DFT results

La3Co4Si4 (I-43m) was studied in DFT-r2SCAN, where its occupation n_5d per La atom equals 2.4, its normalized first moment of the occupied La 5d projected density of states about EF equals -2.89 eV, its occupation n_4f per La atom equals 0.2, its normalized first moment of the occupied La 4f projected density of states about EF equals -1.78 eV, its occupation n_3d per Co atom equals 7.9 and its normalized first moment of the occupied Co 3d projected density of states about EF equals -2.03 eV.
Within DFT-r2SCAN, Al3 C3 W2 Zr4 (C2/c) is found to have an occupation n_4d per Zr atom of 3.0, a normalized first moment of the occupied Zr 4d projected density of states about EF of -2.95 eV, an occupation n_5d per W atom of 4.8, a normalized first moment of the occupied W 5d projected density of states about EF of -3.30 eV, an occupation n_3p per Al atom of 2.2 and a normalized first moment of the occupied Al 3p projected density of states about EF of -2.97 eV.
Within r²SCAN+rVV10, C26H24Cl6N2O2Pt (P-1) is found to have an occupation n_2p per N atom of 3.5, an occupied N 2p band center relative to the valence band maximum of -7.00 eV, an occupation n_1s per H atom of 0.6, an occupied H 1s band center relative to the valence band maximum of -6.11 eV, an occupation n_5d per Pt atom of 8.0 and an occupied Pt 5d band center relative to the valence band maximum of -3.48 eV.
Within r²SCAN+rVV10, 2H-vanadium diselenide (P63/mmc) is found to have an occupation n_3d per V atom of 3.8, an occupied V 3d band center relative to the valence band maximum of -2.18 eV, an occupation n_4p per Se atom of 4.4 and an occupied Se 4p band center relative to the valence band maximum of -3.04 eV.
Within DFT-r2SCAN, ScNiIrSn (F-43m) is found to have an occupation n_3d per Sc atom of 2.0, a normalized first moment of the occupied Sc 3d projected density of states about EF of -2.84 eV, an occupation n_3d per Ni atom of 8.9, a normalized first moment of the occupied Ni 3d projected density of states about EF of -2.27 eV, an occupation n_5d per Ir atom of 8.2 and a normalized first moment of the occupied Ir 5d projected density of states about EF of -3.12 eV.
Within DFT-r2SCAN, Ir1 Ni4 Zn3 (Pmma) is found to have an occupation n_3d per Ni atom of 9.0, a normalized first moment of the occupied Ni 3d projected density of states about EF of -1.83 eV, an occupation n_5d per Ir atom of 8.2, a normalized first moment of the occupied Ir 5d projected density of states about EF of -3.30 eV, an occupation n_3d per Zn atom of 10 and a normalized first moment of the occupied Zn 3d projected density of states about EF of -7.50 eV.
B1 S1 Ta2 (P63/mmc) was studied in DFT-r2SCAN, where its occupation n_5d per Ta atom equals 3.9, its normalized first moment of the occupied Ta 5d projected density of states about EF equals -4.04 eV, its occupation n_2p per B atom equals 2.6, its normalized first moment of the occupied B 2p projected density of states about EF equals -3.95 eV, its occupation n_3p per S atom equals 4.5 and its normalized first moment of the occupied S 3p projected density of states about EF equals -6.13 eV.
Within r²SCAN+rVV10, As3 K1 Na1 (Fmmm) is found to have an occupation n_3p per K atom of 6.0, an occupied K 3p band center relative to the valence band maximum of -14.81 eV, an occupation n_4s per As atom of 1.7, an occupied As 4s band center relative to the valence band maximum of -10.99 eV, an occupation n_4p per As atom of 3.7 and an occupied As 4p band center relative to the valence band maximum of -3.13 eV.
C1 Mg1 Mn2 (P63/mmc) was studied in DFT-r2SCAN, where its occupation n_3d per Mn atom equals 5.7, its normalized first moment of the occupied Mn 3d projected density of states about EF equals -2.72 eV, its occupation n_2p per C atom equals 3.5 and its normalized first moment of the occupied C 2p projected density of states about EF equals -5.11 eV.
ordered MnGa0.5Al0.5 (P4/mmm) was studied in DFT-r2SCAN, where its occupation n_3p per Al atom equals 2.4 and its normalized first moment of the occupied Al 3p projected density of states about EF equals -3.85 eV.
Bi1 Er5 Pt2 (I4/mcm) was studied in DFT-r2SCAN, where its occupation n_5d per Er atom equals 2.0, its normalized first moment of the occupied Er 5d projected density of states about EF equals -2.26 eV, its occupation n_5d per Pt atom equals 8.9, its normalized first moment of the occupied Pt 5d projected density of states about EF equals -3.84 eV, its occupation n_6s per Bi atom equals 1.6 and its normalized first moment of the occupied Bi 6s projected density of states about EF equals -11.48 eV.
Within r²SCAN+rVV10, C7H13ClOPdS (P-1) is found to have an occupation n_2p per O atom of 4.6, an occupied O 2p band center relative to the valence band maximum of -3.27 eV, an occupation n_3p per S atom of 3.8, an occupied S 3p band center relative to the valence band maximum of -3.61 eV, an occupation n_3p per Cl atom of 5.5 and an occupied Cl 3p band center relative to the valence band maximum of -2.93 eV.